Within PBEsol's harmonic phonons, BeNH in P4/nmm, tetragonal is found to have a shift of the gap at 300 K at a fixed lattice of -339 meV and a signed zero-point shift of the gap at a fixed lattice of -306 meV.